Computed values

Formula; System; Method; Remark; Total electron-impact ionization cross section at 50 eV [Å²]; Total electron-impact ionization cross section at 70 eV [Å²]; Total electron-impact ionization cross section at 100 eV [Å²]; Total electron-impact ionization cross section at 200 eV [Å²]; Total electron-impact ionization cross section at 500 eV [Å²]; Total electron-impact ionization cross section at 1000 eV [Å²]
gaseous Al(SiMe3)Cl; name: chloro(trimethylsilyl)aluminium; binary-encounter-Bethe (BEB) theory on Hartree-Fock orbitals with an ωB97M-V threshold; not checked against measurements; 18.2; 18.7; 17.6; 13.4; 7.56; 4.52
gaseous IrMe3; name: trimethyliridium; binary-encounter-Bethe (BEB) theory on Hartree-Fock orbitals with an ωB97M-V threshold; "not checked against measurements; Hartree-Fock's electronic state may differ from DFT's"; 15.4; 16.1; 15.6; 12.3; 7.21; 4.37